Calculated properties

- SrFe2O6 (P-31m): PBEsol (remark: not the ground state; doubtful: the gap is so narrow that the bands may be crossed or inverted) calculated band gap 0.13 eV
- NaAlW2O8 (P-3m1), with the lattice vectors of InAlW2O8: PBEsol0 calculated band gap 6.75 eV
- TiVN2 (R-3m), -2.25% equibiaxial strain in (0001): TM calculated band gap 0.00 eV
- Hf2SnV2S10 (P-3m1): PBEsol calculated band gap 0.00 eV
- AlSiO3 (P-31m), +1% biaxial strain in the (0001) plane: GW (G0W0@r2SCAN) calculated band gap 8.01 eV
- FeGa3 (P4_2/mnm), +1.5% uniaxial deformation along [100]: ωB97X calculated band gap 4.84 eV
- Ba2GaAgO4 (P4/mmm), with the lattice vectors of Ba2ScAgO4: r2SCAN calculated band gap 1.25 eV
- SiP2O6F2 (P-3), +0.75% equibiaxial strain in (0001): HLE16 calculated band gap 7.13 eV
- MgZnSSe (Pm), -1.6% equibiaxial strain in (001): N12 calculated band gap 2.14 eV
- FePd7 (Fm-3m): r2SCAN calculated band gap 0.00 eV
- Ba2Lu2O5 (P4/mmm), P = 20 GPa: DD-r2SCANH calculated band gap 4.06 eV
- Bi2Si3O9 (P6_3/m), +1.5% equibiaxial strain in (10-10): HSE06 calculated band gap 5.10 eV